tetragonal Ga3Zn4La2Ge in P-4m2 | r2SCAN | reflectivity (450 nm): 57 % | reflectivity (550 nm): 59 % | reflectivity (633 nm): 58 % | reflectivity (650 nm): 57 %
Ca2AgPuO6 in C2/m | r2SCAN+U | mean atoms-in-molecules (AIM) basin volume for Ag: 18.5 Å³ | mean atoms-in-molecules (AIM) basin volume for Ca: 12.8 Å³ | mean atoms-in-molecules (AIM) basin volume for Pu: 13.2 Å³ | mean atoms-in-molecules (AIM) basin volume for O: 14.6 Å³